Relaxed structures from a DFT study of the reaction O-H* + SiCl4 → O-SiCl3* + HCl (first ligand exchange) on chlorinated α-Al2O3(0001), with 5.1 terminal Cl and 5.1 bridging OH per nm²

They can include metastable forms, forms that only their symmetry keeps from distorting, and reference structures, such as a clean host or a free molecule. Many lattices were held, and may come from another functional. Learned potentials proposed many of the starting structures, and made any amorphous part.

A slab (56 Al, 18 Cl, 14 H, 84 O and 1 Si atoms), relaxed in r2SCAN+rVV10 with the first 49 atoms held:
173
Lattice="12.5758 0 0 -6.2879 10.891 0 0 0 30" pbc="T T F"
Cl 7.958 1.451 6
Cl 3.473 2.996 6
Cl -1.035 4.543 6
Cl 7.07 6.114 6
Cl 2.557 7.667 6
Cl -1.926 9.218 6
Cl 6.163 10.778 6
H 1.761 1.189 7.833
H 9.84 2.75 7.829
H 5.354 4.301 7.833
H 0.86 5.86 7.831
H -3.632 7.416 7.831
H 4.453 8.972 7.831
H -0.038 10.528 7.832
Al 7.937 1.525 8.087
Al 3.446 3.079 8.087
Al -1.046 4.635 8.087
Al 7.04 6.192 8.087
Al 2.547 7.748 8.087
Al -1.944 9.303 8.087
Al 6.141 10.86 8.087
O 1.212 1.088 8.631
O 9.296 2.645 8.631
O 4.805 4.2 8.631
O 0.312 5.756 8.629
O -4.177 7.312 8.631
O 3.905 8.868 8.629
O -0.585 10.424 8.63
O 10.987 0.624 8.8
O 3.785 1.535 8.829
O 6.496 2.179 8.801
O -0.706 3.09 8.828
O 2.005 3.735 8.8
O 7.377 4.646 8.828
O -2.487 5.291 8.801
O 2.886 6.202 8.827
O 5.598 6.847 8.8
O -1.605 7.758 8.828
O 1.106 8.403 8.801
O 6.479 9.314 8.828
O -3.385 9.959 8.801
O 1.988 10.87 8.827
Al 5.338 1.126 9.641
Al 0.847 2.682 9.64
Al 8.931 4.238 9.641
Al 4.44 5.794 9.639
Al -0.051 7.349 9.64
Al -4.543 8.906 9.64
Al 3.542 10.462 9.64
Al 2.738 0.52 9.983
Al 10.819 2.073 9.98
Al 6.327 3.63 9.985
Al 1.841 5.189 9.984
Al -2.659 6.748 9.983
Al 5.427 8.298 9.982
Al 0.937 9.854 9.988
O 4.311 0.077 10.881
O 6.744 0.54 10.908
O 9.609 0.965 10.916
O -0.179 1.634 10.863
O 2.259 2.107 10.905
O 5.122 2.519 10.917
O 7.904 3.193 10.874
O 10.339 3.668 10.911
O 0.631 4.08 10.919
O 3.411 4.746 10.877
O 5.845 5.212 10.907
O 8.716 5.633 10.932
O -1.085 6.308 10.882
O 1.35 6.766 10.918
O 4.218 7.184 10.918
O 7.005 7.855 10.871
O -3.131 8.322 10.919
O -0.277 8.736 10.937
O 2.509 9.413 10.875
O 4.944 9.882 10.899
O -4.759 10.299 10.915
Al 12.558 0.002 11.721
Al 8.07 1.557 11.73
Al 3.591 3.115 11.736
Al -0.909 4.679 11.699
Al 7.16 6.225 11.736
Al 2.681 7.784 11.74
Al -1.81 9.346 11.756
Al 5.415 1.015 12.249
Al 0.935 2.579 12.226
Al 8.996 4.144 12.243
Al 4.503 5.696 12.242
Al -4.478 8.822 12.231
Al 3.604 10.36 12.238
Al 0.019 7.262 12.265
O 11.226 0.487 13.049
O 3.87 1.624 13.043
O 6.734 2.04 13.05
O -0.624 3.151 13.015
O 7.461 4.746 13.049
O 6.555 9.403 13.023
O 8.356 0.068 13.052
O 1.089 0.955 13.072
O 9.18 2.515 13.08
O 2.24 3.606 13.066
O 4.681 4.065 13.096
O -2.23 5.175 13.098
O 0.175 5.618 13.122
O 2.966 6.291 13.058
O 5.829 6.707 13.064
O 8.243 7.185 13.095
O -1.524 7.819 13.11
O 1.344 8.27 13.076
O 3.784 8.722 13.075
O -3.135 9.809 13.059
O -0.705 10.272 13.125
Al 2.669 0.512 13.972
Al 10.738 2.047 13.985
Al 6.26 3.617 14.005
Al 1.768 5.195 14.022
Al -2.811 6.77 13.963
Al 5.351 8.291 13.979
Al 0.879 9.84 14.058
Al -0.801 4.481 14.244
Al 8.134 1.468 14.314
Al 3.648 3.021 14.328
Al 7.236 6.119 14.348
Al 2.751 7.696 14.333
Al -6.222 10.799 14.306
Al -1.724 9.222 14.388
O 9.688 1.065 15.119
O 5.194 2.603 15.137
O 0.695 4.165 15.144
O 8.832 5.69 15.144
O 4.305 7.271 15.147
O 5.199 9.741 15.138
O -4.663 10.382 15.071
O 6.984 0.43 15.188
O 2.484 1.966 15.159
O -1.956 3.545 15.158
O 6.081 5.075 15.178
O 1.571 6.638 15.167
O -2.927 8.181 15.209
O -0.178 8.815 15.204
O 7.766 3.084 15.258
O 2.43 9.3 15.329
O -0.304 1.485 15.355
O 3.278 4.609 15.362
O 6.886 7.708 15.36
O -2.103 10.834 15.367
Al 5.541 1.076 15.907
Al 1.048 2.613 15.894
Al 9.178 4.143 15.908
Al 4.643 5.731 15.899
Al -4.382 8.882 15.914
Al 3.775 10.423 15.869
H 7.311 2.925 16.109
H 6.308 7.632 16.143
H 11.756 1.321 16.173
H 2.759 4.469 16.177
Al 0.355 7.426 16.157
H 2.047 9.034 16.232
H -2.67 10.757 16.157
O -1.03 6.467 16.651
Cl 1.574 8.068 17.824
Cl 9.043 3.311 17.858
Cl -4.842 9.454 17.882
Cl 4.052 10.711 17.918
Cl 5.509 1.246 17.985
Cl 1.117 2.765 17.969
Cl 4.72 5.777 17.982
Cl -3.712 6.441 18.131
Si -1.71 6.783 18.097
Cl -1.541 8.762 18.538
Cl -0.857 5.661 19.531
H 10.721 2.474 19.665
Cl 11.225 2.185 20.808

A slab (56 Al, 18 Cl, 14 H, 84 O and 1 Si atoms), relaxed in r2SCAN+rVV10 with the first 49 atoms held:
173
Lattice="12.5758 0 0 -6.2879 10.891 0 0 0 30" pbc="T T F"
Cl 7.958 1.451 6
Cl 3.473 2.996 6
Cl -1.035 4.543 6
Cl 7.07 6.114 6
Cl 2.557 7.667 6
Cl -1.926 9.218 6
Cl 6.163 10.778 6
H 1.761 1.189 7.833
H 9.84 2.75 7.829
H 5.354 4.301 7.833
H 0.86 5.86 7.831
H -3.632 7.416 7.831
H 4.453 8.972 7.831
H -0.038 10.528 7.832
Al 7.937 1.525 8.087
Al 3.446 3.079 8.087
Al -1.046 4.635 8.087
Al 7.04 6.192 8.087
Al 2.547 7.748 8.087
Al -1.944 9.303 8.087
Al 6.141 10.86 8.087
O 1.212 1.088 8.631
O 9.296 2.645 8.631
O 4.805 4.2 8.631
O 0.312 5.756 8.629
O -4.177 7.312 8.631
O 3.905 8.868 8.629
O -0.585 10.424 8.63
O 10.987 0.624 8.8
O 3.785 1.535 8.829
O 6.496 2.179 8.801
O -0.706 3.09 8.828
O 2.005 3.735 8.8
O 7.377 4.646 8.828
O -2.487 5.291 8.801
O 2.886 6.202 8.827
O 5.598 6.847 8.8
O -1.605 7.758 8.828
O 1.106 8.403 8.801
O 6.479 9.314 8.828
O -3.385 9.959 8.801
O 1.988 10.87 8.827
Al 5.338 1.126 9.641
Al 0.847 2.682 9.64
Al 8.931 4.238 9.641
Al 4.44 5.794 9.639
Al -0.051 7.349 9.64
Al -4.543 8.906 9.64
Al 3.542 10.462 9.64
Al 2.734 0.52 9.984
Al 10.819 2.076 9.983
Al 6.327 3.632 9.984
Al 1.836 5.188 9.983
Al -2.656 6.744 9.983
Al 5.429 8.299 9.983
Al 0.937 9.856 9.984
O 4.308 0.079 10.878
O 6.745 0.547 10.909
O 9.609 0.964 10.921
O -0.183 1.635 10.877
O 2.253 2.103 10.909
O 5.118 2.52 10.921
O 7.901 3.192 10.877
O 10.338 3.658 10.909
O 0.627 4.076 10.921
O 3.41 4.747 10.876
O 5.846 5.215 10.909
O 8.711 5.632 10.921
O -1.081 6.303 10.877
O 1.355 6.77 10.909
O 4.22 7.187 10.921
O 7.003 7.858 10.877
O -3.136 8.326 10.909
O -0.271 8.743 10.922
O 2.511 9.415 10.877
O 4.948 9.882 10.908
O -4.762 10.299 10.921
Al 12.562 0.003 11.733
Al 8.07 1.56 11.734
Al 3.579 3.116 11.734
Al -0.912 4.672 11.734
Al 7.172 6.227 11.735
Al 2.68 7.784 11.734
Al -1.811 9.339 11.734
Al 5.406 1.031 12.239
Al 0.915 2.586 12.239
Al 9 4.143 12.239
Al 4.507 5.699 12.239
Al 0.016 7.255 12.239
Al -4.474 8.809 12.239
Al 3.61 10.367 12.238
O 8.358 0.07 13.052
O 11.224 0.489 13.063
O 1.086 0.955 13.097
O 3.866 1.626 13.052
O 6.732 2.045 13.064
O 9.17 2.511 13.097
O -0.624 3.182 13.052
O 2.241 3.601 13.064
O 4.678 4.067 13.096
O 7.46 4.738 13.052
O -2.25 5.156 13.064
O 0.187 5.623 13.097
O 2.968 6.294 13.052
O 5.834 6.713 13.064
O 8.271 7.178 13.098
O -1.523 7.85 13.052
O 1.343 8.268 13.065
O 3.779 8.734 13.097
O 6.562 9.405 13.051
O -3.149 9.823 13.064
O -0.711 10.29 13.098
Al 2.659 0.514 13.996
Al 10.743 2.07 13.995
Al 6.251 3.627 13.993
Al 1.76 5.182 13.995
Al -2.731 6.737 13.995
Al 5.353 8.293 13.993
Al 0.862 9.85 13.996
Al 8.138 1.466 14.329
Al 3.646 3.022 14.329
Al -0.844 4.577 14.328
Al 7.241 6.133 14.33
Al 2.749 7.689 14.33
Al -1.742 9.244 14.329
Al -6.233 10.8 14.328
O 9.69 1.052 15.146
O 5.2 2.609 15.144
O 0.708 4.164 15.147
O 8.793 5.718 15.149
O 4.301 7.276 15.15
O -0.189 8.831 15.148
O -4.682 10.387 15.148
O 6.98 0.414 15.176
O 2.49 1.969 15.175
O -2.001 3.524 15.175
O 6.083 5.081 15.174
O 1.592 6.636 15.175
O -2.899 8.191 15.174
O 5.186 9.746 15.171
O -0.313 1.5 15.346
O 7.771 3.058 15.346
O 3.281 4.613 15.348
O -1.213 6.168 15.342
O 6.875 7.724 15.35
O 2.383 9.282 15.349
O -2.111 10.835 15.345
Al 5.535 1.065 15.886
Al 1.046 2.619 15.889
Al 9.132 4.174 15.89
Al 4.64 5.731 15.89
Al 0.146 7.285 15.888
Al -4.342 8.843 15.89
Al 3.745 10.4 15.887
H 11.719 1.389 16.149
H 7.223 2.951 16.145
H 2.735 4.503 16.148
H -1.756 6.061 16.145
H 6.326 7.617 16.149
H 1.835 9.175 16.148
H -2.653 10.727 16.149
Cl 5.501 1.157 17.97
Cl 1.028 2.705 17.974
Cl 9.12 4.254 17.977
Cl 4.639 5.805 17.977
Cl 0.114 7.349 17.972
Cl -4.343 8.928 17.976
Cl 3.765 10.484 17.971
Cl 7.911 0.92 20.795
Cl 2.245 8.568 20.805
Cl -0.874 9.645 20.821
Si 1.002 10.013 21.479
Cl 1.017 10.024 23.499

A slab (56 Al, 18 Cl, 14 H, 84 O and 1 Si atoms), relaxed in r2SCAN+rVV10 with the first 49 atoms held:
173
Lattice="12.5758 0 0 -6.2879 10.891 0 0 0 30" pbc="T T F"
Cl 7.958 1.451 6
Cl 3.473 2.996 6
Cl -1.035 4.543 6
Cl 7.07 6.114 6
Cl 2.557 7.667 6
Cl -1.926 9.218 6
Cl 6.163 10.778 6.001
H 1.761 1.189 7.833
H 9.84 2.75 7.829
H 5.354 4.301 7.833
H 0.86 5.86 7.831
H -3.632 7.416 7.831
H 4.453 8.972 7.831
H -0.038 10.528 7.832
Al 7.937 1.525 8.087
Al 3.446 3.079 8.087
Al -1.046 4.635 8.087
Al 7.04 6.192 8.087
Al 2.547 7.748 8.087
Al -1.944 9.303 8.087
Al 6.141 10.86 8.087
O 1.212 1.088 8.631
O 9.296 2.645 8.631
O 4.805 4.2 8.631
O 0.312 5.756 8.629
O -4.177 7.312 8.631
O 3.905 8.868 8.629
O -0.585 10.424 8.63
O 10.987 0.624 8.8
O 3.785 1.535 8.829
O 6.496 2.179 8.801
O -0.706 3.09 8.828
O 2.005 3.735 8.8
O 7.378 4.646 8.828
O -2.487 5.291 8.801
O 2.886 6.202 8.827
O 5.598 6.847 8.8
O -1.605 7.758 8.828
O 1.106 8.403 8.801
O 6.479 9.314 8.828
O -3.385 9.958 8.801
O 1.988 10.87 8.827
Al 5.338 1.126 9.641
Al 0.847 2.682 9.64
Al 8.931 4.238 9.641
Al 4.44 5.794 9.639
Al -0.051 7.35 9.64
Al -4.543 8.906 9.64
Al 3.542 10.462 9.64
Al 2.734 0.52 9.984
Al 10.819 2.076 9.983
Al 6.327 3.632 9.984
Al 1.836 5.188 9.984
Al -2.656 6.743 9.984
Al 5.429 8.299 9.984
Al 0.937 9.856 9.983
O 4.308 0.079 10.878
O 6.744 0.546 10.909
O 9.61 0.964 10.92
O -0.183 1.635 10.877
O 2.254 2.102 10.91
O 5.118 2.52 10.922
O 7.901 3.192 10.878
O 10.338 3.658 10.909
O 0.628 4.076 10.921
O 3.41 4.747 10.877
O 5.847 5.214 10.91
O 8.711 5.631 10.922
O -1.081 6.303 10.877
O 1.355 6.77 10.909
O 4.22 7.187 10.92
O 7.003 7.858 10.878
O -3.136 8.326 10.91
O -0.271 8.743 10.922
O 2.512 9.415 10.877
O 4.948 9.882 10.908
O -4.762 10.299 10.921
Al 12.562 0.004 11.733
Al 8.07 1.56 11.734
Al 3.58 3.116 11.735
Al -0.912 4.671 11.734
Al 7.172 6.227 11.736
Al 2.68 7.783 11.734
Al -1.811 9.339 11.734
Al 5.407 1.031 12.24
Al 0.916 2.586 12.239
Al 8.999 4.142 12.24
Al 4.508 5.698 12.239
Al 0.016 7.254 12.239
Al -4.474 8.809 12.24
Al 3.61 10.366 12.238
O 8.358 0.07 13.051
O 11.224 0.488 13.063
O 1.086 0.954 13.097
O 3.867 1.626 13.053
O 6.732 2.044 13.064
O 9.17 2.511 13.097
O -0.623 3.182 13.052
O 2.241 3.6 13.065
O 4.678 4.067 13.098
O 7.46 4.738 13.054
O -2.251 5.156 13.064
O 0.188 5.622 13.097
O 2.968 6.294 13.052
O 5.834 6.712 13.065
O 8.272 7.177 13.099
O -1.523 7.849 13.053
O 1.342 8.267 13.064
O 3.78 8.735 13.097
O 6.562 9.405 13.052
O -3.149 9.823 13.065
O -0.711 10.29 13.098
Al 2.659 0.514 13.997
Al 10.744 2.07 13.995
Al 6.252 3.626 13.997
Al 1.761 5.182 13.995
Al -2.73 6.736 13.997
Al 5.353 8.294 13.994
Al 0.863 9.849 13.995
Al 8.139 1.465 14.328
Al 3.647 3.022 14.33
Al -0.843 4.576 14.328
Al 7.24 6.133 14.332
Al 2.749 7.689 14.329
Al -1.742 9.243 14.329
Al -6.233 10.8 14.328
O 9.691 1.052 15.146
O 5.199 2.609 15.149
O 0.708 4.165 15.15
O 4.301 7.278 15.149
O -4.682 10.388 15.15
O 6.982 0.413 15.175
O 2.49 1.97 15.177
O -2 3.524 15.175
O 6.082 5.082 15.178
O 8.792 5.719 15.152
O 1.593 6.637 15.175
O -2.899 8.191 15.176
O -0.189 8.832 15.15
O 5.186 9.748 15.174
O -0.314 1.501 15.342
O 7.769 3.057 15.343
O 3.279 4.614 15.345
O -1.214 6.168 15.339
O 6.874 7.726 15.348
O 2.382 9.282 15.345
O -2.111 10.836 15.343
Al 5.537 1.063 15.887
Al 1.044 2.619 15.89
Al 9.131 4.172 15.889
Al 4.638 5.733 15.891
Al 0.146 7.284 15.887
Al -4.341 8.843 15.891
Al 3.742 10.399 15.888
H 11.717 1.393 16.144
H 7.226 2.948 16.145
H 2.731 4.509 16.144
H -1.755 6.061 16.142
H 6.324 7.621 16.146
H 1.834 9.177 16.144
H -2.654 10.729 16.146
Cl 5.517 1.137 17.971
Cl 1.015 2.685 17.976
Cl 9.107 4.224 17.976
Cl 4.61 5.812 17.977
Cl 0.107 7.335 17.971
Cl -4.345 8.923 17.977
Cl 3.729 10.48 17.972
Cl 7.93 0.821 20.826
Cl 2.292 8.474 20.78
Cl -0.838 9.529 20.827
Si 1.039 9.897 21.48
Cl 1.063 9.872 23.5

A slab (56 Al, 18 Cl, 14 H, 84 O and 1 Si atoms), relaxed in r2SCAN+rVV10 with the first 49 atoms held:
173
Lattice="12.5758 0 0 -6.2879 10.891 0 0 0 30" pbc="T T F"
Cl 7.958 1.451 6
Cl 3.473 2.996 6
Cl -1.035 4.543 6
Cl 7.07 6.114 6
Cl 2.557 7.667 6
Cl -1.926 9.218 6
Cl 6.163 10.778 6
H 1.761 1.189 7.833
H 9.84 2.75 7.829
H 5.354 4.301 7.833
H 0.86 5.86 7.831
H -3.632 7.416 7.831
H 4.453 8.972 7.831
H -0.038 10.528 7.832
Al 7.937 1.525 8.087
Al 3.446 3.079 8.087
Al -1.046 4.635 8.087
Al 7.04 6.192 8.087
Al 2.547 7.748 8.087
Al -1.944 9.303 8.087
Al 6.141 10.86 8.087
O 1.212 1.088 8.631
O 9.296 2.645 8.631
O 4.805 4.2 8.631
O 0.312 5.756 8.629
O -4.177 7.312 8.631
O 3.905 8.868 8.629
O -0.585 10.424 8.63
O 10.987 0.624 8.8
O 3.785 1.535 8.829
O 6.496 2.179 8.801
O -0.706 3.09 8.828
O 2.005 3.735 8.8
O 7.377 4.646 8.828
O -2.487 5.291 8.801
O 2.886 6.202 8.827
O 5.598 6.847 8.8
O -1.605 7.758 8.828
O 1.106 8.403 8.801
O 6.479 9.314 8.828
O -3.385 9.959 8.801
O 1.988 10.87 8.827
Al 5.338 1.126 9.641
Al 0.847 2.682 9.64
Al 8.931 4.238 9.641
Al 4.44 5.794 9.639
Al -0.051 7.349 9.64
Al -4.543 8.906 9.64
Al 3.542 10.462 9.64
Al 2.734 0.52 9.984
Al 10.819 2.076 9.983
Al 6.327 3.632 9.984
Al 1.836 5.188 9.984
Al -2.656 6.744 9.984
Al 5.429 8.299 9.983
Al 0.937 9.855 9.983
O 4.308 0.079 10.878
O 6.745 0.547 10.909
O 9.61 0.964 10.92
O -0.183 1.635 10.877
O 2.254 2.102 10.91
O 5.119 2.519 10.922
O 7.901 3.191 10.877
O 10.338 3.658 10.909
O 0.628 4.076 10.921
O 3.41 4.747 10.877
O 5.846 5.214 10.909
O 8.711 5.632 10.921
O -1.082 6.303 10.877
O 1.355 6.77 10.909
O 4.22 7.187 10.92
O 7.003 7.858 10.877
O -3.136 8.326 10.91
O -0.271 8.743 10.922
O 2.512 9.415 10.876
O 4.948 9.882 10.909
O -4.762 10.299 10.921
Al 12.562 0.004 11.734
Al 8.071 1.56 11.734
Al 3.579 3.115 11.735
Al -0.912 4.671 11.734
Al 7.171 6.227 11.734
Al 2.68 7.783 11.734
Al -1.811 9.339 11.735
Al 5.407 1.03 12.24
Al 0.916 2.586 12.239
Al 9 4.142 12.239
Al 4.507 5.698 12.239
Al 0.016 7.254 12.239
Al -4.474 8.809 12.239
Al 3.61 10.366 12.238
O 8.358 0.07 13.051
O 11.224 0.488 13.064
O 1.086 0.954 13.098
O 3.867 1.626 13.053
O 6.732 2.044 13.065
O 9.17 2.511 13.097
O -0.624 3.181 13.051
O 2.241 3.6 13.064
O 4.678 4.066 13.098
O 7.46 4.737 13.052
O -2.25 5.156 13.063
O 0.188 5.622 13.097
O 2.968 6.294 13.052
O 5.833 6.712 13.064
O 8.272 7.178 13.098
O -1.523 7.849 13.053
O 1.343 8.267 13.065
O 3.78 8.734 13.097
O 6.562 9.405 13.052
O -3.149 9.823 13.065
O -0.711 10.29 13.098
Al 2.659 0.514 13.995
Al 10.743 2.07 13.994
Al 6.252 3.626 13.996
Al 1.761 5.181 13.995
Al -2.731 6.736 13.996
Al 5.354 8.293 13.995
Al 0.863 9.849 13.995
Al 8.139 1.465 14.328
Al 3.648 3.021 14.33
Al -0.844 4.576 14.327
Al 7.24 6.132 14.329
Al 2.749 7.689 14.33
Al -1.742 9.243 14.33
Al -6.233 10.8 14.329
O 9.691 1.052 15.146
O 0.707 4.164 15.148
O 8.792 5.719 15.148
O 4.301 7.276 15.149
O -0.189 8.832 15.15
O 6.983 0.412 15.175
O 2.491 1.968 15.177
O 5.2 2.608 15.151
O -2.001 3.524 15.174
O 6.083 5.08 15.175
O 1.592 6.636 15.176
O -2.9 8.192 15.177
O 5.186 9.748 15.175
O -4.681 10.387 15.15
O -0.312 1.501 15.347
O 7.771 3.057 15.345
O 3.279 4.613 15.343
O -1.214 6.167 15.34
O 6.871 7.725 15.342
O 2.382 9.28 15.346
O -2.11 10.836 15.345
Al 5.539 1.061 15.889
Al 1.046 2.62 15.89
Al 9.132 4.175 15.888
Al 4.638 5.73 15.888
Al 0.145 7.284 15.887
Al -4.345 8.841 15.889
Al 3.742 10.399 15.888
H 11.716 1.393 16.147
H 7.225 2.951 16.146
H 2.736 4.505 16.147
H -1.754 6.059 16.145
H 6.326 7.618 16.144
H 1.834 9.175 16.146
H -2.659 10.732 16.144
Cl 5.526 1.126 17.976
Cl 1.034 2.709 17.975
Cl 9.12 4.25 17.974
Cl 4.615 5.794 17.972
Cl 0.102 7.342 17.971
Cl -4.378 8.905 17.975
Cl 3.727 10.482 17.972
Cl 4.674 8.182 20.846
Cl 1.559 9.271 20.815
Cl 2.172 6.025 20.851
Si 2.797 7.831 21.509
Cl 2.785 7.849 23.529

A slab (56 Al, 17 Cl, 13 H, 84 O and 1 Si atoms), relaxed in r2SCAN+rVV10 with the first 49 atoms held:
171
Lattice="12.5758 0 0 -6.2879 10.891 0 0 0 30" pbc="T T F"
Cl 7.958 1.451 6
Cl 3.473 2.996 6
Cl -1.035 4.543 6
Cl 7.07 6.114 6
Cl 2.557 7.667 6
Cl -1.926 9.218 6
Cl 6.163 10.778 6
H 1.761 1.189 7.833
H 9.84 2.75 7.829
H 5.354 4.301 7.833
H 0.86 5.86 7.831
H -3.632 7.416 7.831
H 4.453 8.972 7.831
H -0.038 10.528 7.832
Al 7.937 1.525 8.087
Al 3.446 3.079 8.087
Al -1.046 4.635 8.087
Al 7.04 6.192 8.087
Al 2.547 7.748 8.087
Al -1.944 9.303 8.087
Al 6.141 10.86 8.087
O 1.212 1.088 8.631
O 9.296 2.645 8.631
O 4.805 4.2 8.631
O 0.312 5.756 8.629
O -4.177 7.312 8.631
O 3.905 8.868 8.629
O -0.585 10.424 8.63
O 10.987 0.624 8.8
O 3.785 1.535 8.829
O 6.496 2.179 8.801
O -0.706 3.09 8.828
O 2.005 3.735 8.8
O 7.377 4.646 8.828
O -2.487 5.291 8.801
O 2.886 6.202 8.827
O 5.598 6.847 8.8
O -1.605 7.758 8.828
O 1.106 8.403 8.801
O 6.479 9.314 8.828
O -3.385 9.959 8.801
O 1.988 10.87 8.827
Al 5.338 1.126 9.641
Al 0.847 2.682 9.64
Al 8.931 4.238 9.641
Al 4.44 5.794 9.639
Al -0.051 7.349 9.64
Al -4.543 8.906 9.64
Al 3.542 10.462 9.64
Al 2.738 0.52 9.983
Al 10.819 2.073 9.979
Al 6.327 3.63 9.985
Al 1.841 5.189 9.984
Al -2.659 6.748 9.982
Al 5.427 8.298 9.982
Al 0.936 9.854 9.988
O 4.312 0.077 10.881
O 6.744 0.541 10.908
O 9.61 0.965 10.916
O -0.178 1.634 10.863
O 2.26 2.107 10.907
O 5.122 2.519 10.917
O 7.904 3.193 10.875
O 10.339 3.667 10.91
O 0.631 4.081 10.919
O 3.411 4.745 10.877
O 5.845 5.212 10.907
O 8.716 5.633 10.932
O -1.085 6.308 10.881
O 1.35 6.766 10.918
O 4.218 7.183 10.917
O 7.006 7.855 10.871
O -3.13 8.322 10.919
O -0.277 8.736 10.937
O 2.509 9.413 10.874
O 4.945 9.883 10.898
O -4.758 10.299 10.915
Al 12.559 0.002 11.722
Al 8.07 1.557 11.73
Al 3.592 3.115 11.738
Al -0.911 4.679 11.697
Al 7.16 6.223 11.736
Al 2.681 7.784 11.737
Al -1.81 9.347 11.756
Al 5.417 1.016 12.25
Al 0.936 2.579 12.227
Al 8.996 4.143 12.243
Al 4.503 5.694 12.243
Al -4.477 8.821 12.231
Al 3.605 10.361 12.237
Al 0.019 7.261 12.265
O 3.871 1.624 13.043
O -0.622 3.149 13.014
O 6.557 9.404 13.023
O 8.357 0.067 13.052
O 11.227 0.487 13.05
O 1.09 0.955 13.074
O 6.735 2.04 13.051
O 9.181 2.513 13.079
O 2.241 3.607 13.07
O 4.682 4.064 13.099
O 7.462 4.746 13.05
O -2.229 5.173 13.094
O 0.174 5.618 13.121
O 2.965 6.29 13.056
O 5.83 6.707 13.063
O 8.243 7.185 13.096
O -1.524 7.817 13.11
O 1.344 8.269 13.075
O 3.784 8.723 13.072
O -3.134 9.808 13.058
O -0.704 10.271 13.125
Al 2.67 0.511 13.97
Al 10.737 2.047 13.984
Al 6.262 3.616 14.008
Al 1.766 5.196 14.021
Al -2.811 6.768 13.962
Al 5.351 8.292 13.975
Al 0.88 9.84 14.058
Al -0.8 4.479 14.24
Al 8.136 1.467 14.316
Al 3.65 3.021 14.331
Al 2.75 7.695 14.329
Al -6.221 10.8 14.308
Al 7.238 6.118 14.35
Al -1.722 9.22 14.388
O 9.692 1.061 15.122
O 5.195 2.601 15.139
O 0.695 4.167 15.143
O 8.835 5.688 15.144
O 4.305 7.272 15.138
O 5.201 9.74 15.136
O -4.66 10.379 15.07
O 6.986 0.428 15.189
O 2.486 1.965 15.16
O -1.956 3.543 15.152
O 6.08 5.074 15.18
O 1.57 6.637 15.165
O -2.926 8.179 15.21
O -0.178 8.813 15.204
O 7.768 3.082 15.258
O 2.429 9.298 15.326
O -0.297 1.484 15.367
O 3.284 4.609 15.378
O 6.887 7.704 15.365
O -2.101 10.832 15.368
Al 5.543 1.074 15.908
Al 1.052 2.617 15.895
Al 9.181 4.141 15.912
Al 4.646 5.74 15.9
Al -4.381 8.88 15.913
Al 3.777 10.417 15.87
H 7.326 2.92 16.115
H 6.308 7.626 16.147
H 11.755 1.324 16.18
H 2.76 4.464 16.189
Al 0.354 7.423 16.156
H 2.046 9.035 16.228
H -2.671 10.755 16.156
O -1.028 6.464 16.655
Cl 1.572 8.062 17.823
Cl 9.064 3.317 17.856
Cl -4.842 9.457 17.882
Cl 4.046 10.66 17.925
Cl 5.508 1.239 17.988
Cl 1.167 2.81 17.968
Cl 4.767 5.879 17.979
Cl -3.714 6.447 18.134
Si -1.711 6.781 18.097
Cl -1.539 8.762 18.537
Cl -0.856 5.666 19.538
